formula, case, method, remark, result
α-cristobalite SiO2(101) with 4.9 single silanols per nm², "etch step (*O)3SiF + HF(g) + HF(g) → (*O)2SiF2 + *OH + HF(g) (HF breaking the Si-O back bond, with a second HF as the proton's relay), 1.63 nm² cell", r2SCAN+rVV10, not checked against measurements; a better way to the gas may need less, desorption energy of the gaseous reaction product 0.42 eV
H:Si(100)-2×1 with both atoms of every dimer singly terminated, "reaction Si-H* + Sn(iPr)(NMe2)3 → Si-Sn(iPr)(NMe2)2* + HNMe2 (ligand exchange on a hydrogen-ended surface), cell area 1.18 nm²", HSE06-D3(BJ)//r2SCAN+rVV10, not checked against measurements; includes a rearrangement after desorption, ΔE for desorption of the volatile product -0.43 eV